Calculated properties

## Sr2Ir3ZnGa4 [P-4m2]
r2SCAN results
formation energy: -0.55 eV/atom

## PtTi4N2 [Cmcm]
r2SCAN results
absorption of a small sphere in water (400 to 700 nm): 16 μm²/μm³
absorption of a small sphere in water (700 to 1350 nm): 4.5 μm²/μm³

## SrLa4Sb5 [Immm]
r²SCAN+rVV10 results
resistivity times mean free path along worst axis: 52.2 ×10⁻¹⁶ Ω m²

## Sn6Ni4Sc [I-42m]
r2SCAN results
mean interband ε2 from 800 to 2500 nm: 34

## RhFe3 [Fm-3m]
r2SCAN results
reflectance (450 nm): 53 %
reflectance (550 nm): 59 %
reflectance (633 nm): 62 %
reflectance (650 nm): 62 %

## Ba4AuSb2 [R-3m]
r²SCAN+rVV10 results
interband ε2 (0.5 eV): 8.0
interband ε2 (0.75 eV): 8.9
interband ε2 (1 eV): 5.7
interband ε2 (1.25 eV): 4.0
interband ε2 (1.5 eV): 2.7
interband ε2 (2 eV): 6.3

## ordered NiIn0.5Ga0.5 [P4/mmm]
r2SCAN results
absorption of a small sphere in water (400 to 700 nm): 19 μm²/μm³
absorption of a small sphere in water (700 to 1350 nm): 9.4 μm²/μm³

## SrLi2AsH [Cmcm]
r2SCAN results
formation energy: -0.89 eV/atom

## GaCo5Y2B2 [P4/mbm]
r2SCAN results
mean Bader basin volume (Y): 12.8 Å³
mean Bader basin volume (Co): 12.8 Å³
mean Bader basin volume (Ga): 15.3 Å³
mean Bader basin volume (B): 8.8 Å³

## InMgBiCl6 [P-31c]
r²SCAN+rVV10 results
formation energy: -1.49 eV/atom

## TiCrLaCaO6 [Pc]
r²SCAN+U results
largest spin moment within a sphere: 2.37 μB
mean spin splitting in the top 1 eV of filled states: 0.013 eV
mean spin splitting in the bottom 1 eV of empty states: 0.014 eV
best other order less best altermagnet: -0.1 meV per magnetic atom

## V4O13P2 [P1]
r²SCAN+U results
formation energy: -2.48 eV/atom